Simulation summary

DD-PBE0 predicts that H interstitial in amorphous Sn-Zn-O (Sn:Zn = 1:1) (mean value over the sites) (remark: a learned potential made the glass; not checked against measurements; some of its traps are shallow in r2SCAN, and may ionise in a larger cell) has a reaction energy ΔE for converting the hydride to OH beside two trapped electrons in the -1 charge state of -0.77 eV.